1. the reaction SiI3CH2CHCH2* → SiI2CH2CHCH2* + I* on Ni/Si-terminated NiSi(010) (axes b < a < c): rev-vdW-DF2 Si-I distance in the transition state (breaking bond) 2.77 Å, magnitude of the transition state's imaginary frequency (rigid slab) 49 cm-1, net Bader charge on the adsorbate in the transition state -1.37 e, zero-point correction to the forward barrier -0.02 eV